Computed values

- phenol adsorbed on bare W(110), coverage 0.88 per nm², intact: vdW-DF2 minimum C-W distance between adsorbate C and surface W 2.36 angstrom